DFT (PBEsol) run on Al2CoIr (space group P4/mmm, No. 123), -1% uniaxial strain parallel to [110] finished: average lateral strain = 0.249 %
DFT (PBEsol) run on In2Pt3 (space group P63/mmc, No. 194), -1.5% uniaxial strain parallel to [0001] finished: average lateral strain = 0.275 %
DFT (PBEsol) run on δ2-MoN, +2.25% uniaxial strain parallel to [0001] finished: average lateral strain = -0.570 %
DFT (PBEsol) run on TlPO3 (space group P-421c, No. 114), -0.5% uniaxial strain parallel to [001] finished: average lateral strain = 0.167 %
DFT (PBEsol) run on ordered Hg0.8Zn0.2Se (space group R3m, No. 160), +2% uniaxial strain parallel to [0001] finished: average lateral strain = -0.648 %
DFT (PBEsol) run on alpha-AlLi3H6, +2% uniaxial strain parallel to [0001] finished: average lateral strain = -0.469 %
DFT (PBEsol) run on Li4TaCo3O8 (space group R-3m), -4.5% uniaxial strain along [0001] finished: average lateral strain = 0.987 %
DFT (PBEsol) run on TiVO4 (space group P-421m), -1% uniaxial strain along [001] finished: average lateral strain = 0.310 %